Calculated properties

Sr2PdRhN2 (space group Pmmm) was studied in r²SCAN, where its 400–700 nm absorption cross section per volume of a sphere in water in the small-particle limit equals 27 μm²/μm³ and its 700–1350 nm absorption cross section per volume of a sphere in water in the small-particle limit equals 8.4 μm²/μm³.

L10 PtZn (space group P4/mmm) was studied in r²SCAN, where its 400–700 nm absorption cross section per volume of a sphere in water in the small-particle limit equals 23 μm²/μm³ and its 700–1350 nm absorption cross section per volume of a sphere in water in the small-particle limit equals 4.8 μm²/μm³.

Within r²SCAN, SrIrInGa (space group R3m) is found to have a 400–700 nm absorption cross section per volume of a sphere in water in the small-particle limit of 26 μm²/μm³ and a 700–1350 nm absorption cross section per volume of a sphere in water in the small-particle limit of 5.6 μm²/μm³.

Y3Sn7 (space group Cmmm) was studied in r²SCAN, where its 400–700 nm absorption cross section per volume of a sphere in water in the small-particle limit equals 13 μm²/μm³ and its 700–1350 nm absorption cross section per volume of a sphere in water in the small-particle limit equals 3.7 μm²/μm³.

Within r²SCAN, Ti2WGa (space group P4/mmm) is found to have a 400–700 nm absorption cross section per volume of a sphere in water in the small-particle limit of 10 μm²/μm³ and a 700–1350 nm absorption cross section per volume of a sphere in water in the small-particle limit of 4.1 μm²/μm³.

Within r²SCAN, CaZn2 (space group P6/mmm) is found to have a 400–700 nm absorption cross section per volume of a sphere in water in the small-particle limit of 34 μm²/μm³ and a 700–1350 nm absorption cross section per volume of a sphere in water in the small-particle limit of 3.2 μm²/μm³.

Y2MgSnC (space group P4/mmm) was studied in r²SCAN, where its 400–700 nm absorption cross section per volume of a sphere in water in the small-particle limit equals 12 μm²/μm³ and its 700–1350 nm absorption cross section per volume of a sphere in water in the small-particle limit equals 4.7 μm²/μm³.

Sr3Ag4Al4 (space group I-43m) was studied in r²SCAN, where its 400–700 nm absorption cross section per volume of a sphere in water in the small-particle limit equals 21 μm²/μm³ and its 700–1350 nm absorption cross section per volume of a sphere in water in the small-particle limit equals 5.3 μm²/μm³.